compound & symmetry & case & functional & remark & ⁹¹Zr quadrupole coupling constant C_Q [MHz] & Voronoi atomic spin population ρ [electrons] \\
\hline
monoclinic zirconium oxide & P21/c & lithium dopant on a zirconium site (Li_Zr), charge -2, spin 1/2, about C1 symmetry, nucleus: Zr with 7 O at 2.05 to 2.27 Å, 4.77 Å from the atom with the most spin & PBEsol on HSE06 geometries & this charge is never the stable one & -25.3 & 0.001 \\